DFT results

PBEsol gives ordered Cd0.2Hg0.4Zn0.4Se [No. 160] (+3.6% isotropic strain within the (0001) plane) an energy relative to the unstrained cell of 18.21 meV/atom and a mean in-plane stress, positive in tension of 3.024 GPa.